compound & system & theory & remark & contrib. of named motion to band [%] \\
\hline
amorphous SiO2 with 4.1 OH per nm² & band of the bend of OH bonded to Si (mixed with the Si-O stretch of OH bonded to Si; one mode per cell) at the reacting site after the step O-H* + O-SiCl3* → (O)2SiCl2* + HCl (earlier: SiCl4 binds at O-H and loses Cl as HCl), 1.5 nm² cell & r2SCAN+rVV10 & one small patch, and a learned potential made the glass; the product may have lower forms & 50 \\